DFT results

[ωB97M-V//ωB97X-D3(BJ)] unimolecular decomposition MgClBr⁻ → Cl⁻ + MgBr in vacuum (remark: not checked against measurements): 0 K dissociation energy = 2.20 eV
[PBE0-D3(BJ)] gas-phase reaction GeH3(NHMe) → GeH4 + HN=CH2 (remark: not checked against measurements): ΔH‡ (298 K), one step = 335.0 kJ mol⁻¹, entropy change from reactants to transition state at 298 K and 1 bar, one step = -9 J/(mol K)
[HSE06 on r2SCAN geometries] low-density amorphous structure of InGaZnO4 at 4.75 grams per cubic centimetre, Zn atom (neighbours O at 1.89, 1.95, 1.99 and 2.10 Å; nearest metal In at 2.98 Å; 3.66 Å from the defect) at an O vacancy holding two H (charge +1; as two H on metals; the missing O was bonded to 2 In and 1 Ga; nearest metals Ga at 1.7 Å, In at 2.0 Å, In at 2.4 Å, Ga at 3.3 Å and Zn at 3.9 Å) (remark: a learned potential made the glass; the structure isn't a minimum in HSE06; this form is never the stable one in HSE06): atomic s spin population ρ_s in the PAW sphere = 0.000 electrons, atomic p spin population (PAW sphere) = 0.002 electrons, d component of the site-projected spin magnetisation (PAW sphere) = 0.003 electrons
[LC-ωPBE-D3(BJ)/SMD//B3LYP-D4] reaction of the HF2⁻ anion with Ge(SiH3)2(OH)–SiH3 (model compound for SiGe) that cleaves the Ge–Si linkage in water, adduct-free direct pathway, 1 M etchant, 3 added explicit waters (remark: this method missed its lab check): free energy of the pre-reaction complex with respect to the isolated reactants at 25 °C = 22.6 kJ mol⁻¹, ΔG of the product complex vs. separated reactants (25 °C) = 9.7 kJ mol⁻¹
[rev-vdW-DF2] Ru(acac)2(CO) adsorbed on Ru/Si-terminated CsCl-type RuSi(110), acac: acetylacetonate: Bader charge on the adsorbate (net) = -0.44 e, adsorption-induced work function change at a coverage of one adsorbate per 1.7 nm² = -1.00 eV, highest adsorbate normal-mode frequency (harmonic approximation) = 3111 1/cm
[DFT-HSE06] N vacancy near the interface of a Si3N4 layer on the polar faces of Al0.25Ga0.75N, amorphous Si3N4 on Al0.25Ga0.75N(000-1) (N face), interface no. 2, 1.8 Å from the interface into the Si3N4, site with 3 Si nearest neighbours (remark: one site in one model; the carrier is trapped on other atoms nearby; this method missed its lab check): a_iso (14N, atom with the most spin, q = 0) = 25.9 MHz
[r2SCAN+rVV10] initially unpassivated aluminum (110) surface with hydrogen adsorbed to an areal density of 26.7 atoms/nm², reaction 1/2 H2(g) → H(surface), A = 0.90 nm² per surface cell (remark: this method missed its lab check; a rebuilt layer, which a real surface needn't reach): mean ΔE_rxn from zero up to this coverage = -0.04 eV, average reaction energy from 17.8 per nm² to this coverage = -0.12 eV
[optB88-vdW//rev-vdW-DF2] the reaction CCHCHCHC* → CHCHCHC* + C* on Si-terminated ZrSi2(021) (axes c < a < b) (remark: the same calculation in rev-vdW-DF2 missed its lab check): E_TS − E_IS, with the adsorbed reactant as initial state = 0.89 eV
[scalar-relativistic PBE0] Na–Mn pair (neutral atoms, isolated), ΔE = E_pair − ΣE_atom, lowest electronic state identified (remark: not checked against measurements): pair interaction energy at an interatomic distance of 0.15 Å = 9537.3 eV, pair interaction energy at an interatomic distance of 0.2 Å = 5428.4 eV, pair interaction energy at an interatomic distance of 0.25 Å = 3404.1 eV, pair interaction energy at an interatomic distance of 0.3 Å = 2304.6 eV, pair interaction energy at an interatomic distance of 0.35 Å = 1596.0 eV, pair interaction energy at an interatomic distance of 0.4 Å = 1100.7 eV
[transition-state theory on r2SCAN+rVV10] a-Al2O3 slab with 7.2 surface OH per nm², MoO2Cl2 adsorbed on a full inhibitor layer of 1-octanethiol (bound by OctSH + OH* → C8H17S* + H2O; 4.5 per nm²), A = 1.11 nm², P = 10 Pa (remark: not checked against measurements; one patch of a glass that a learned potential made; the slab has a lower form; with estimated vibrations): log10 of the equilibrium fractional coverage by the intact molecule at 400 °C, ignoring reactions = -10.3
[rev-vdW-DF2] Si(100)-(2×1) with 0.5 ML NH2 and 0.5 ML H (one of each on every dimer, NH2 all on one side of the row), band of the Si-H stretch of SiH bonded to three Si (3 modes per cell) at the reacting site before the step N-H* + HfCl4 → N-HfCl3* + HCl, A_cell = 1.2 nm²: mean bond length ⟨r⟩ of the stretching bonds = 1.511 angstrom
[LAK ΔSCF on r2SCAN geometries] amorphous Ga-Zn oxide (Ga:Zn = 1:1), O atom (neighbours Ga at 1.84 Å (which has 4 O), Ga at 1.86 Å (4 O), Ga at 1.94 Å (3 O); 3.18 Å from the defect) at an O vacancy (charge 0; the missing O was bonded to 2 Ga and 1 Zn; nearest metals Zn at 1.6 Å, Ga at 1.6 Å, Ga at 2.7 Å, Zn at 3.7 Å and Ga at 3.7 Å) (remark: not checked against measurements; a learned potential made the glass): XPS chemical shift ΔE_b of the O 1s level relative to its mean in the defect-free film = -0.10 eV
[rev-vdW-DF2] N2H4 adsorbed on Ru(0001) precovered with 0.6 cymene per nm², 1.59 nm² cell, cymene: p-cymene (remark: this method missed its lab check on clean surfaces): adsorption energy ΔE_ads (exothermic negative) = -1.47 eV
[harmonic transition-state theory on r2SCAN+rVV10//rev-vdW-DF2] Al–Cp bond cleavage in adsorbed Al(CH3CH(CH2)CH3)(Cp) that leaves both Al(CH3CH(CH2)CH3) and Cp bound to Al/Ni-terminated NiAl(110) (remark: the same calculation in rev-vdW-DF2 missed its lab check on barriers; the saddle is mainly another motion than the bond's breaking): log10 of the forward rate constant in s⁻¹ at 200 °C = 10.9, log10 of the forward rate constant in s⁻¹ at 300 °C = 11.0, log10 of the forward rate constant in s⁻¹ at 400 °C = 11.1, 300 °C reverse rate constant per site at unit coverages, log10(k/s⁻¹) = 8.5
[PW6B95-D3(BJ)//ωB97X-D3(BJ)] gas-phase oxidative-addition reaction [Ir(acac)(CO)2] + HI → [IrH(acac)I(CO)2], acac: acetylacetonate (remark: the same calculation in ωB97M-V missed its lab check on activation energies): enthalpy barrier at 298 K with respect to the free reactants on the singlet potential energy surface = 25.2 kJ mol⁻¹
[DFT-r2SCAN] Pt [Fm-3m], S on Pt's site at the intrinsic stacking fault on (111) (remark: this method missed its lab check; a lower structure may be missing; may be too low, as whole planes slid): change in fault energy per 1% of sites, estimated for a dilute random solid solution = -89.6 mJ/m²